{"compound": "YNb3(PO4)6", "space_group": "R3", "method": "DFT-r2SCAN", "electron mass (in the ab plane) [m_e]": 6.6, "electron mass (along c) [m_e]": 8.1}
{"compound": "SrEuGe2N4", "space_group": "#82", "method": "DFT-r2SCAN", "electron mass (in the ab plane) [m_e]": 0.32, "electron mass (along c) [m_e]": 0.30}
{"compound": "K2AgVSe4", "space_group": "#70", "method": "r²SCAN+rVV10", "electron mass (along a) [m_e]": 3.0, "electron mass (along b) [m_e]": 3.4, "electron mass (along c) [m_e]": 14}
{"compound": "InMo2O7F", "space_group": "#13", "method": "DFT-r2SCAN", "electron mass (along c) [m_e]": 0.58, "electron mass (along a) [m_e]": 1.3, "electron mass (along b) [m_e]": 1.5}
{"compound": "UBr2Cl", "space_group": "#63", "method": "r²SCAN+rVV10", "electron mass (along a) [m_e]": 0.29, "electron mass (along b) [m_e]": 1.3, "electron mass (along c) [m_e]": 1.9}
{"compound": "BaMgO2", "space_group": "#152", "method": "DFT-r2SCAN", "electron mass (in the ab plane) [m_e]": 0.49, "electron mass (along c) [m_e]": 0.45}
{"compound": "ZnVP2O7", "space_group": "P21/c", "method": "r²SCAN+U", "electron mass (at 13° from [10−1]) [m_e]": 0.49, "electron mass (along b) [m_e]": 0.51, "electron mass (at 3° from [101]) [m_e]": 0.63}
{"compound": "InCl5", "space_group": "#10", "method": "r²SCAN+rVV10", "electron mass (along b) [m_e]": 0.50, "electron mass (along a) [m_e]": 0.51, "electron mass (normal to the ab plane) [m_e]": 13}
{"compound": "SrPb5Br12", "space_group": "C2/m", "method": "r²SCAN+rVV10", "electron mass (along a) [m_e]": 0.38, "electron mass (along b) [m_e]": 0.38}
{"compound": "Mg2VWO6", "space_group": "#14", "method": "r²SCAN+U", "electron mass (along b) [m_e]": 2.2, "electron mass (at 3° from a) [m_e]": 3.4, "electron mass (at 3° from the normal to the ab plane) [m_e]": 10}
{"compound": "C8H20N2O9", "space_group": "#15", "method": "r²SCAN+rVV10", "electron mass (along b) [m_e]": 5.8, "electron mass (at 2° from c) [m_e]": 46}
{"compound": "C24H42Br2N2S2Si2", "space_group": "#2", "method": "r²SCAN+rVV10", "electron mass (at 9° from [110]) [m_e]": 4.5, "electron mass (at 13° from [1−10]) [m_e]": 17}
{"compound": "Hf2ON2", "space_group": "#139", "method": "DFT-r2SCAN", "electron mass (in the ab plane) [m_e]": 0.25, "electron mass (along c) [m_e]": 50}
{"compound": "CrBr3", "space_group": "#148", "method": "r²SCAN+U+rVV10", "electron mass (in the ab plane) [m_e]": 5.6, "electron mass (along c) [m_e]": 3.2}
{"compound": "beta-Ni2As2O7", "space_group": "#12", "method": "r²SCAN+U", "electron mass (at 5° from the normal to the ab plane) [m_e]": 0.36, "electron mass (at 5° from a) [m_e]": 0.38, "electron mass (along b) [m_e]": 0.38}
{"compound": "K3Pm3ThSe8", "space_group": "#166", "method": "r²SCAN+rVV10", "electron mass (in the ab plane) [m_e]": 0.63, "electron mass (along c) [m_e]": 0.91}
{"compound": "Gd3FeAlS7", "space_group": "#173", "method": "DFT-r2SCAN", "electron mass (along c) [m_e]": 2.0}
{"compound": "RuBi4I2", "space_group": "#87", "method": "r²SCAN+rVV10", "electron mass (in the ab plane) [m_e]": 0.77, "electron mass (along c) [m_e]": 0.65}
{"compound": "K2MnGeSe4", "space_group": "I-42m", "method": "r²SCAN+rVV10", "electron mass (in the ab plane) [m_e]": 0.67, "electron mass (along c) [m_e]": 0.83}
{"compound": "IrF3", "space_group": "#12", "method": "r²SCAN+rVV10", "electron mass (along b) [m_e]": 1.8, "electron mass (at 4° from a) [m_e]": 2.0, "electron mass (at 4° from the normal to the ab plane) [m_e]": 4.7}
{"compound": "AgC2S2O6F6", "space_group": "#2", "method": "r²SCAN+rVV10", "electron mass (along a) [m_e]": 2.3}
{"compound": "YH2Br", "space_group": "#164", "method": "r²SCAN+rVV10", "electron mass (in the ab plane) [m_e]": 0.94, "electron mass (along c) [m_e]": 0.96}
{"compound": "V5Sb(PO4)6", "space_group": "P1", "method": "r²SCAN+U", "electron mass (at 11° from [110]) [m_e]": 16, "electron mass (at 21° from the normal to the bc plane) [m_e]": 37}
{"compound": "CsIn2CrF6", "space_group": "#58", "method": "r²SCAN+U", "electron mass (along b) [m_e]": 1.2, "electron mass (along a) [m_e]": 1.2, "electron mass (along c) [m_e]": 1.6}
{"compound": "Tl3YCl6", "space_group": "#5", "method": "r²SCAN+rVV10", "electron mass (at 10° from [10−1]) [m_e]": 0.72, "electron mass (along b) [m_e]": 0.89, "electron mass (at 3° from [101]) [m_e]": 0.95}
{"compound": "TlInSnBr6", "space_group": "#149", "method": "r²SCAN+rVV10", "electron mass (in the ab plane) [m_e]": 0.83, "electron mass (along c) [m_e]": 0.70}
{"compound": "C10H15ClN4O2S", "space_group": "#2", "method": "r²SCAN+rVV10", "electron mass (along a) [m_e]": 2.9, "electron mass (at 7° from the normal to the ac plane) [m_e]": 36}
{"compound": "C20H15N3O", "space_group": "#2", "method": "r²SCAN+rVV10", "electron mass (at 13° from a) [m_e]": 1.6, "electron mass (at 7° from [1−1−1]) [m_e]": 9.2}
{"compound": "KAgPdF6", "space_group": "#149", "method": "DFT-r2SCAN", "electron mass (in the ab plane) [m_e]": 11, "electron mass (along c) [m_e]": 11}
{"compound": "Rb3La2NpS6", "space_group": "#12", "method": "r²SCAN+rVV10", "electron mass (along b) [m_e]": 0.60, "electron mass (at 6° from a) [m_e]": 0.64, "electron mass (at 6° from the normal to the ab plane) [m_e]": 0.71}
{"compound": "Rb2SiS3", "space_group": "C2/m", "method": "r²SCAN+rVV10", "electron mass (at 26° from the normal to the ab plane) [m_e]": 0.68, "electron mass (along b) [m_e]": 0.83, "electron mass (at 26° from a) [m_e]": 2.8}
{"compound": "FrYTe2", "space_group": "#166", "method": "r²SCAN+rVV10", "electron mass (in the ab plane) [m_e]": 0.42, "electron mass (along c) [m_e]": 0.57}